First-principles data

- elementary step Al(CH₃)I₂* + * → AlI₂* + CH₃* on Al-terminated Al₃Ti(110): rev-vdW-DF2 Al-C distance in the transition state (breaking bond) 2.58 Å, magnitude of the transition state's imaginary frequency (rigid slab) 78 cm-1, net Bader charge on the adsorbate in the transition state -1.31 e, zero-point correction to the forward barrier -0.01 eV
- surface reaction AlH(CH₃)₂_ads → AlH(CH₃)_ads + CH₃_ads at the Al-terminated (001) surface of θ-CuAl₂: rev-vdW-DF2 Al-C distance in the transition state (breaking bond) 2.66 Å, magnitude of the transition state's imaginary frequency (rigid slab) 84 cm-1, net Bader charge on the adsorbate in the transition state -0.53 e, zero-point correction to the forward barrier 0.00 eV